First-principles data

With hybrid DFT (HSE06), we obtain for a Fe$_\text{i}$ center in c-boron monoarsenide (charge +1, 3 unpaired electrons) (remark: its small supercell probably lowers the symmetry; rough, as its electronic state depends on the k-points) a Fe–As distance (6th nearest As atom) of 2.52 angstrom and a bond-stretching force constant k between Fe and its 6th closest As atom of 5.2 eV/Å².